{"formula": "an isolated pair of neutral Sr and Sn atoms", "case": "lowest electronic state found, relative to the separate atoms", "xc": "scalar-relativistic ωB97M-V", "remark": "not checked against measurements", "interaction energy at a separation of 0.3 Å [eV]": 11159.1, "interaction energy at a separation of 0.35 Å [eV]": 7651.9, "interaction energy at a separation of 0.4 Å [eV]": 5322.6, "interaction energy at a separation of 0.45 Å [eV]": 3770.1, "interaction energy at a separation of 0.5 Å [eV]": 2762.3, "interaction energy at a separation of 0.6 Å [eV]": 1596.2}